Calculated properties

At the r2SCAN ΔSCF level, a Va(N) center in h-boron nitride in P63/mmc, no. 194 (at the measured lattice, charge -1, atom: B with 2 N at 1.57 Å and 2 B at 2.03 to 2.06 Å, 1.1 Å from the defect) (remark: such values missed their lab check, which had only other elements) shows an E_B(B 1s) − E_B(B 1s, perfect crystal) of -1.91 eV, an initial-state component of the boron 1s XPS chemical shift, referenced to the defect-free host of -0.62 eV and a final-state contribution to the B 1s core-level shift relative to the perfect crystal of -1.29 eV.